{"formula": "CoTa", "sg": "#221", "xc": "MACE-MPA-0 (machine-learned potential)", "remark": "not the ground state", "elastic modulus C11 [GPa]": 188.3, "elastic modulus C12 [GPa]": 236.3, "elastic modulus C44 [GPa]": 48.13}
{"formula": "Au₃V", "sg": "#221", "case": "in the unit cell of VRh₃", "xc": "HSE06", "bulk modulus B0 [GPa]": 482}
{"formula": "Sc2Rh4CdAl", "sg": "P4/mmm", "case": "on the lattice of Sc2Rh4TlAl", "xc": "MACE-MPA-0 (machine-learned potential)", "elastic modulus C44 [GPa]": 83.59, "Poisson's ratio νH in the Hill approximation": 0.309, "longitudinal acoustic velocity (polycrystalline average) [km s⁻¹]": 5.196, "transverse acoustic velocity vT in polycrystalline form [km s⁻¹]": 2.733, "Debye temperature from elastic constants [K]": 360.0}
{"formula": "CrHf₂N", "sg": "#194", "xc": "HSE06", "remark": "not the ground state", "calculated energy gap [eV]": 0.00}
{"formula": "BiAlZn₂O₆", "sg": "#146", "xc": "MACE-MPA-0 (machine-learned potential)", "bulk modulus B0 [GPa]": 174}
{"formula": "Mn₂Sr₃O₅", "sg": "#71", "xc": "r2SCAN", "V/N [Å3/atom]": 14.3}
{"formula": "CuAu-type InCuS₂", "case": "-1% axial strain in the [110] direction", "xc": "rMS-RPBEl", "energy at which optical absorption first reaches 10 per micrometre [eV]": 1.707, "optical reflectivity at a wavelength of 589 nm [%]": 25.13, "real refractive index (589 nm)": 2.764, "extinction coefficient k at 589 nm": 0.773, "real refractive index (193 nm)": 1.898, "extinction coefficient k at 193 nm": 1.689, "observed": "unstrained InCuS2 (chalcopyrite, I-42d): refractive index 2.6"}
{"formula": "Pt2Al3", "sg": "P-3m1", "xc": "BLYP", "mean density of states in a window of roughly ±0.2 eV centred on EF [states/eV per atom]": 0.174}